When Y2O2Te [I4/mmm] (+2% biaxial strain in the (110) plane, other dimensions held) is calculated with vdW-DF-cx, the calculated energy gap is 1.0 eV. When Mg6FeCoC8 [P-1, No. 2] is calculated with PET-OMat-S (machine-learned potential), the Voigt–Reuss–Hill shear modulus is 50.69 GPa, the E_VRH is 123.7 GPa, the Poisson's ratio from the Hill-averaged bulk and shear moduli is 0.221, the longitudinal sound velocity vl (polycrystalline) is 6.684 km s⁻¹, the polycrystalline shear wave velocity is 4.003 km s⁻¹ and the θD from the mean sound velocity is 580.8 K. When TaTi2C2 [P63/mmc] is calculated with LDA (remark: doubtful: it includes the strain energy of another functional's geometry), the E_form is -0.7 eV per atom. We ran SevenNet-l3i5 (machine-learned potential) on Ta7W [R-3m, No. 166] and found that its elastic stiffness coefficient c44 is 33.72 GPa, its Poisson's ratio from the Hill-averaged bulk and shear moduli is 0.441, its longitudinal sound velocity vl (polycrystalline) is 3.814 km s⁻¹, its polycrystalline shear wave velocity is 1.238 km s⁻¹ and its θD from the mean sound velocity is 159.9 K.